Calculated properties

At the HSE06 on r2SCAN geometries level, an O atom (bonded to 3 Ga; 3.36 Å from the defect) at interstitial H (charge -1; as a hydroxyl; nearest metals Ga at 2.4 Å, Ga at 2.5 Å, Ga at 2.7 Å, Ga at 2.8 Å and In at 3.2 Å) in amorphous In-Ga-O with In:Ga = 1:2 (remark: such values missed their lab check; a learned potential made the glass; it may ionize in a larger cell; metals trap two of the electrons, and in HSE06 such forms are almost never as stable as charge +1) shows an oxygen-17 quadrupolar coupling C_Q of 5.03 MHz.
At the r²SCAN level, an O atom (bonded to 3 Ga; 2.66 Å from the defect) at an O vacancy holding one H (charge +1; as H on metal; the missing O was bonded to 2 Ga and 1 Zn; nearest metals Ga at 1.8 Å, Ga at 2.2 Å, Zn at 2.4 Å, Ga at 2.9 Å and Ga at 3.1 Å) in amorphous Ga-Zn-O with Ga:Zn = 5:1 (remark: such values missed their lab check; a learned potential made the glass) shows an oxygen-17 quadrupolar coupling C_Q of 5.48 MHz and an EFG asymmetry parameter η of 0.33.
According to LAK on r2SCAN geometries, an O atom (neighbours Ga at 1.91 Å (which has 5 O), Zn at 2.01 Å (5 O), Zn at 2.06 Å (4 O), Zn at 2.07 Å (4 O); 2.72 Å from the defect) at an O vacancy (charge 0; the missing O was bonded to 2 Ga and 1 Zn; nearest metals Ga at 1.5 Å, Ga at 1.6 Å, Zn at 2.3 Å, Zn at 3.3 Å and Ga at 3.6 Å) in amorphous Ga-Zn-O with Ga:Zn = 1:1 (remark: such values missed their lab check; a learned potential made the glass) has an oxygen-17 quadrupolar coupling C_Q of -2.21 MHz and an EFG asymmetry parameter η of 0.67.
According to HSE06 on r2SCAN geometries, an O atom (bonded to 2 Ga and 1 Zn; 2.79 Å from the defect) at interstitial H (charge +1; as a hydroxyl; nearest metals Ga at 2.3 Å, Zn at 2.4 Å, Ga at 2.5 Å, Ga at 2.5 Å and Zn at 2.6 Å) in amorphous Ga-Zn-O with Ga:Zn = 2:1 (remark: such values missed their lab check; a learned potential made the glass) has an oxygen-17 quadrupolar coupling C_Q of 5.22 MHz.